First-principles data

## Ba2ZrSnO6 (P4/mmm), Bi substituting for Zr, 1 in 4
LAK results
remark: doubtful: the moment doesn't fit the electron count, so bands are partly filled on this k-mesh
total spin magnetic moment of the cell: 0.778 Bohr magnetons
maximum spin magnetic moment on a single atom: 0.160 Bohr magnetons

## Al₂SSe (R3m), neutral aluminum-site vacancy (next to 1 Al and 3 Se), 28-atom cell
LDA results
remark: doubtful
total spin magnetic moment of the cell: 0.000 Bohr magnetons
maximum spin magnetic moment on a single atom: 0.000 Bohr magnetons